Computed values

Na$_2$ZnO$_2$ (P2$_1$/c), neutral native oxygen interstitial ($\mathrm{O_{i}}$), 40-atom cell; MS0; calculated max. energy gap near E$_F$ 1.990 eV; calculated highest occupied to lowest unoccupied eigenvalue gap 1.990 eV
MoO3 (P4/nmm); PET-OMAD-S (machine-learned potential); isotropic shear modulus μ (Hill approximation) 66.99 GPa; Hill-averaged Young's modulus 165.7 GPa; single-crystal elastic constant C11 272.0 GPa; single-crystal elastic constant C12 149.0 GPa; single-crystal elastic constant C13 64.72 GPa; single-crystal elastic constant C33 80.33 GPa
HfNbRh$_6$ (P$\bar{6}$m2), substitutional gold on the rhodium site ($\mathrm{Au_{Rh}}$) (site 2 of 2), 1 in 18; DFT (r2SCAN); unit-cell edge length a 5.548 Å; lattice parameter c 4.454 Å; average distance from the impurity site to the 12 nearest atoms 2.792 Å; per-atom volume change ΔV/V$_0$ 0.871 %
Ni$_3$Al$_8$ (C2/m), neutral missing aluminum atom ($\mathrm{V_{Al}}$) (site 4 of 4), 33-atom cell; DFT-PBEsol; DOS near E$_F$ (about ±0.4 eV) 0.476 states/eV per atom
BaNiCu$_2$ (R3m), (11$\bar{2}$0) surface plane, 8.3 Å film; DFT (r2SCAN); calculated electronic band gap 0.00 eV
Hf$_2$CSn (R$\bar{3}$m), neutral missing carbon atom ($\mathrm{V_{C}}$), 28-atom cell, from the pure elements; hybrid DFT (HSE06) (remark: doubtful: it includes the strain energy of another functional's geometry); formation energy 3.26 eV
Cu$_2$CoIrS$_4$ (Pm); SevenNet-0 (machine-learned potential); cell volume per atom 17.6 Å³/atom
pentacopper silicide (P$\bar{6}$2m), (10$\bar{1}$0) surface plane, 3.8 Å film; hybrid DFT (HSE06); DOS near E$_F$ (about ±0.2 eV) 0.244 states/eV per atom